{"formula": "trigonal PbGeTeO6 (11-20)", "sg": "P312", "case": "7.7 Å film", "xc": "HISS+SOC", "calculated bandgap energy [eV]": 4.56}
{"formula": "monoclinic SnGe2SiSe4S4", "sg": "P2", "xc": "HSE", "calculated bandgap energy [eV]": 2.97}
{"formula": "monoclinic Hf2S3Se", "sg": "Pm", "xc": "evGW0@r²SCAN", "calculated bandgap energy [eV]": 1.82}
{"formula": "hexagonal BaTlSb (10-10)", "sg": "P6_3mc", "case": "12.6 Å film", "xc": "WC", "calculated bandgap energy [eV]": 0.45}
{"formula": "monoclinic Y2ScGaN4", "sg": "C2/m", "xc": "HSE", "calculated bandgap energy [eV]": 1.61}
{"formula": "monoclinic ZnGa2Po2Te2", "sg": "C2", "xc": "HSE", "calculated bandgap energy [eV]": 0.81}
{"formula": "tetragonal W3Cr2", "sg": "P4/mmm", "xc": "r²SCAN+rVV10", "calculated bandgap energy [eV]": 0.00}
{"formula": "monoclinic WP4 (001)", "sg": "C2/c", "case": "8.1 Å film", "xc": "HSE", "calculated bandgap energy [eV]": 0.00}